Formula & Symmetry & System & Method & Result \\
\hline
Rb3KAu2Sb2 (rubidium potassium gold antimonide) & Pm & Cs atom occupying a Rb lattice site (site 1 of 3), 1/12 substitution & optB86b-vdW & calculated widest band gap in the vicinity of the Fermi level 0.996 eV; calculated occupied-unoccupied gap 0.996 eV \\
HfFeGe & P4/nmm & (001) surface, 6.2 Å film & DFT-HSE06 & calculated band gap Eg 0.8 eV \\